| crystal | space group | system | method | remark | result |
|---|---|---|---|---|---|
| IGZO | #10 | vacancy–Al complex (Vac_Zn–Al_Zn), ordered cations, spin moment of 1 μB in the +2 charge state and 0 μB in the +1 charge state | HSE06 + one-dimensional multiphonon theory | one charge is never the lowest (negative U); other routes probably dominate; such values missed their lab check badly, and real capture can be far faster | electron-capture cross section of the +2 charge state at 300 K, direct multiphonon process 4.6e-15 cm²; electron-capture cross section of the +2 charge state at 150 K, direct multiphonon process 7.4e-15 cm²; electron-capture cross section of the +2 charge state at 450 K, direct multiphonon process 3.4e-15 cm²; C_n (300 K, direct multiphonon capture, defect charge q = +2 before capture) 1.1e-07 cm³/s; activation energy of the electron capture cross-section near 300 K, charge state +2 -0.02 eV |
| B4 zinc(II) oxide | - | As at the O position, total magnetization (μB): 0 for q = +5, 1 for q = +4, metastable minimum for q = +5 | HSE06 + one-dimensional multiphonon theory | it has rearranged away from the named sites; one charge is never the lowest (negative U); the same atoms are lower as another defect; an unsure charge correction; one vibration describes it poorly; from an extrapolated curve; other routes probably dominate; such values missed their lab check badly, and real capture can be far faster | electron-capture cross section of the +5 charge state at 300 K, direct multiphonon process 1.3e-14 cm²; electron-capture cross section of the +5 charge state at 150 K, direct multiphonon process 2.1e-14 cm²; electron-capture cross section of the +5 charge state at 450 K, direct multiphonon process 9.4e-15 cm²; C_n (300 K, direct multiphonon capture, defect charge q = +5 before capture) 3e-07 cm³/s; activation energy of the electron capture cross-section near 300 K, charge state +5 -0.02 eV |
| bixbyite indium(III) oxide | - | Mn at the In position, In site, CN = 6 (O), d_avg = 2.19 Å, M = 3 μB (q = +1), 4 μB (q = 0), metastable at q = +1 | HSE06 + one-dimensional multiphonon theory | other routes probably dominate; depends on where the coupling is taken; such values missed their lab check badly, and real capture can be far faster | electron-capture cross section of the +1 charge state at 300 K, direct multiphonon process 1.1e-17 cm²; electron-capture cross section of the +1 charge state at 150 K, direct multiphonon process 2.1e-17 cm²; electron-capture cross section of the +1 charge state at 450 K, direct multiphonon process 7e-18 cm²; C_n (300 K, direct multiphonon capture, defect charge q = +1 before capture) 2.7e-10 cm³/s; activation energy of the electron capture cross-section near 300 K, charge state +1 -0.03 eV |
| magnesia | #225 | Ge at the Mg position, net magnetization 0 μB (q = +2), 1 μB (q = +1) | DD-r²SCAN + one-dimensional multiphonon theory with HSE06 coupling | one charge is never the lowest (negative U); from an extrapolated curve; near or past the s-wave limit, so it only shows fast capture; such values missed their lab check badly, and real capture can be far faster | electron-capture cross section of the +2 charge state at 300 K, direct multiphonon process 3.4e-12 cm² |